Calculated properties

r2SCAN+rVV10 gives the (010) surface of Ti5ZrN6 (space group C2/m) (13.7 Å thick film) a WF of 3.18 eV.
DFT (PBEsol) predicts that the (11-20) surface of NiTeSe (space group P3m1) (5.6 Å thick film) has a WF of 4.93 eV.
DFT (PBE) predicts that TiHf2C3 (space group P-3m1) (remark: without LO-TO splitting) has a highest-frequency Γ mode without LO–TO splitting of 671 1/cm.
DFT (PBE) predicts that ordered GaP0.5As0.5 (space group P3m1) has a maximum zone-centre vibrational frequency of the computational cell of 344.2 1/cm.